Calculated properties

We ran r²SCAN on ScAl2GaN4 [Pmm2] and found that its crystallographic density Dx is 4.020 g/cm³, its average distance from each atom to its closest neighbor is 1.933 Å, its unit cell dimension a is 3.195 Å, its unit-cell edge length b is 6.406 Å, its c lattice constant is 4.535 Å and its mean Sc-site bond distance (CN = 4) is 2.070 Å.

When TeSe7O18 [R3] is calculated with r2SCAN+D3(BJ), the crystallographic density Dx is 4.759 g/cm³, the average distance from each atom to its closest neighbor is 1.737 Å, the c lattice constant is 14.09 Å, the average bond length from Te to its 4 closest atoms is 1.937 Å and the average bond length from Se to its 4 closest atoms is 1.908 Å.

When Ta3CrRu4 [Im-3m] is calculated with PBEsol, the crystallographic density Dx is 13.88 g/cm³, the average distance from each atom to its closest neighbor is 2.687 Å, the unit cell dimension a is 6.206 Å and the mean Ta-site bond distance (CN = 8) is 2.687 Å.

When HfTaN [Pmn21] is calculated with r²SCAN, the crystallographic density Dx is 14.61 g/cm³, the average distance from each atom to its closest neighbor is 2.181 Å, the unit cell dimension a is 3.072 Å, the unit-cell edge length b is 5.569 Å, the c lattice constant is 4.963 Å and the mean Ta-site bond distance (CN = 3) is 2.182 Å.

We ran HSE06 on YZn3Sb3 [P63/mmc] and found that its crystallographic density Dx is 5.821 g/cm³, its average distance from each atom to its closest neighbor is 2.729 Å, its unit cell dimension a is 4.433 Å, its c lattice constant is 21.81 Å and its mean radius of the first coordination shell around the antimony site is 2.674 Å.

When ZrPt2S6 [C2/m] is calculated with r2SCAN+D3(BJ), the crystallographic density Dx is 6.061 g/cm³, the average distance from each atom to its closest neighbor is 2.410 Å, the unit cell dimension a is 11.73 Å, the unit-cell edge length b is 3.578 Å, the c lattice constant is 9.838 Å and the β (conventional cell) is 116.6 degrees.

We ran r²SCAN on CsBeSb [P-6m2] and found that its crystallographic density Dx is 4.518 g/cm³, its average distance from each atom to its closest neighbor is 2.954 Å, its unit cell dimension a is 4.257 Å, its c lattice constant is 6.175 Å and its mean Cs-site bond distance (CN = 12) is 3.946 Å.

We ran r²SCAN on MgCdGe2As4 [I-4] and found that its crystallographic density Dx is 4.841 g/cm³, its average distance from each atom to its closest neighbor is 2.488 Å, its unit cell dimension a is 5.970 Å, its c lattice constant is 11.20 Å and its mean Mg-site bond distance (CN = 4) is 2.610 Å.